Calculated properties

Q: What does r²SCAN give for N5 Ta1 Zr4 in I4/mmm, tetragonal?
A: The total magnetic moment per atom is 0.00 μB per atom.

Task: estimate the r²SCAN+rVV10 result for Pt7Te13 in P3.
Answer: total magnetic moment per atom 0.00 μB per atom